Simulation summary

## SrNiCu2 in No. 166, (10-10) surface, 3.6 Å thin film
hybrid DFT (HSE06) results
remark: doubtful: it includes the strain energy of another functional's geometry
γ_surf: 1.1 J m-2

## caesium magnesium bromide in No. 194, (10-10) surface, 6.5 Å thin film
hybrid DFT (HSE06) results
electron affinity (EA): 1.2 eV

## Mg5Sc4 in No. 139, substitutional In impurity at the Mg site (next to 8 Mg and 4 Sc), 20% In-doped
MN12-SX results
density of electronic states g(E) within roughly 0.4 eV on either side of the Fermi level: 0.676 states/eV per atom

## CuGaSi2O6 in No. 146, neutral O vacancy (next to 1 Cu and 2 Si), cell size N_atoms = 40
DFT (r2SCAN) results
mean radial displacement of the defect's first coordination shell (positive outward): -0.267 angstrom
maximum displacement of a host atom from its unrelaxed position: 0.870 angstrom

## HfNb2Ga2 in No. 127, (100) surface, 14.0 Å thin film
DFT (r2SCAN) results
γ_surf: 2.6 J m-2

## SrMg2O3 in No. 71, (100) surface, 6.7 Å thin film
r2SCAN+D3(BJ)-ATM results
E_vac − E_VBM: 4.6 eV

## CsCaSbBr6 in No. 149, (11-20) surface, 7.3 Å thin film
hybrid DFT (HSE06) results
electron affinity (EA): 3.6 eV

## Sc2ZrS3 in P63/mmc, neutral S vacancy (next to 6 Sc), 36-atom cell
DFT (r2SCAN) results
density of electronic states g(E) within roughly 0.4 eV on either side of the Fermi level: 0.452 states/eV per atom